1. bare Ru(0001) versus α-cristobalite SiO2(101) with 4.9 Si-H per nm², initial uptake of tricarbonyl(trimethylenemethane)ruthenium after the inhibitor aniline (100 Pa; a layer with a one-molecule gap in each cell wherever it stays), partial pressure of the precursor: 10 Pa: transition-state theory on r2SCAN+rVV10 (no better than guessing on published processes) (remark: this method missed its lab check on sticking probabilities; first steps on ideal surfaces, not a film's selectivity; this approach missed its lab check on selectivity; uptake on H-terminated cristobalite may be too high; uptake on Ru(0001) may be too high) log10 of the uptake rate on Ru(0001) over that on H-terminated cristobalite (150 °C) 21.7, log10 of the uptake rate on Ru(0001) over that on H-terminated cristobalite (250 °C) 18.1, log10 of the uptake rate on Ru(0001) over that on H-terminated cristobalite (350 °C) 15.7